DFT results

1. zinc-blende GaAs [F-43m], Ga on As's site next to S on As's site, charge +1, spin 1, about Cs symmetry, nucleus: As with 4 Ga at 2.45 to 2.47 Å, 4.02 Å from the atom with the most spin, mean of 2 alike: r2SCAN on HSE06 geometries (remark: the ground state is unsure; the isotropic part lacks core polarization; in a test radical the isotropic part was over 25% off the all-electron value) Fermi contact hyperfine constant of ⁷⁵As 22.9 MHz, axial component T of the As-75 hyperfine tensor (A∥ = a_iso + 2T) 11.9 MHz